bare Ir(111), surface Ir atom (bonded to H and 9 Ir; 0.1 Å above the adsorbate-free surface's top heavy atom) beside adsorbed atomic H, coverage 0.98 per nm² | PBEsol ΔSCF on r2SCAN+rVV10 geometries | Ir 4f7/2 BE (vs. EF, one-point calibration to experiment): 60.52 eV | Ir 4f7/2 BE shift from the substrate signal: -0.29 eV